Calculated properties

Calculations on GaIn2Ag4Ca [R-3m] with DFT-r2SCAN yield a DOS at EF of 0.36 per eV per atom.
With DFT-r2SCAN, we obtain for Os2NdB2 [Fddd] a DOS at EF of 0.34 per eV per atom.
Calculations on AgRhLa4 [F-43m] with DFT-r2SCAN yield a DOS at EF of 1.03 per eV per atom.
With r2SCAN+rVV10, we obtain for Pt2PoSe3 [C2/m] a DOS at EF of 0.10 per eV per atom.
With DFT-r2SCAN, we obtain for Ti6FeS2 [P-62m] a DOS at EF of 0.68 per eV per atom.
Calculations on PtPd2Sr2 [C2/c] with DFT-r2SCAN yield a DOS at EF of 0.31 per eV per atom.
Calculations on YLa4S5 [I4/m] with DFT-r2SCAN yield a DOS at EF of 0.56 per eV per atom.
Calculations on Zr5PtSb3 [P63/mcm] with DFT-r2SCAN yield a DOS at EF of 0.55 per eV per atom.
Calculations on La3PI3 [I4132] with r2SCAN+rVV10 yield a DOS at EF of 0.59 per eV per atom.
With DFT-r2SCAN, we obtain for Cu2Y6S [P21/c] a DOS at EF of 0.82 per eV per atom.
Calculations on TiW5Cr6 [Immm] with DFT-r2SCAN yield a DOS at EF of 0.40 per eV per atom.
With DFT-r2SCAN, we obtain for Ta2Se [C2/m] a DOS at EF of 0.50 per eV per atom.
Calculations on Mg2Ba3 [P-3m1] with DFT-r2SCAN yield a DOS at EF of 1.01 per eV per atom.
Calculations on RhPd2Se4 [P-1] with DFT-r2SCAN yield a DOS at EF of 0.50 per eV per atom.
Calculations on PdSe2 [Cmce] with r2SCAN+rVV10 yield a DOS at EF of 0.30 per eV per atom.
With DFT-r2SCAN, we obtain for Ga4CoSm [Cmcm] a DOS at EF of 0.32 per eV per atom.